With rev-vdW-DF2, we obtain for the dissociation of adsorbed CH3C(O)CHC(CH2)O into adsorbed CH2C(O)CHC(CH2)O and H on Ni(111) (remark: not checked against measurements) a ΔrE for separately adsorbed species of -0.03 eV.
Calculations on the dissociation step *Mo(CH2CHCH2)(CO)2 → *Mo(CO)2 + *CH2CHCH2 on the (321) facet of Mo with r2SCAN+rVV10//rev-vdW-DF2 (remark: this method puts whole depositions too far uphill) yield a ΔrE for separately adsorbed species of -0.16 eV.
With optB88-vdW//rev-vdW-DF2, we obtain for CCHCHC* dissociation into CHCHC* and C* on Ir(111) (remark: not checked against measurements) a ΔrE for separately adsorbed species of 0.54 eV.
With PBE0-D3(BJ) on r2SCAN+rVV10 geometries, we obtain for the reaction Si-O + H2O → Si-OH + H-O of one molecule with one Si-O bond in amorphous SiOCN containing 11 atomic percent hydrogen (modeled as Si40O40N18C10H14) (lowest value found among bonds of this type) (remark: the same calculation in r2SCAN+rVV10 missed its lab check on reaction energies; the glass is a bond-switching model) a reaction energy ΔE referenced to the isolated molecule and the bare glass, negative if favorable of -1.18 eV.